According to GGA-PBEsol, a (100)-oriented surface of Co2HfSi2 (space group No. 139) (t_film = 7.4 Å) has a mean distance to the nearest neighbour of 2.322 Å, a distance between the film's outermost nuclei of 5.882 Å and a shortest distance between two atoms of 2.184 Å.